Computed values

Formula  Symmetry  System  Functional  Bulk modulus B [GPa]
Mn2FeIr2CoAlGa  Pmm2  1 + 1 superlattice  PET-OMat-S (machine-learned potential)  186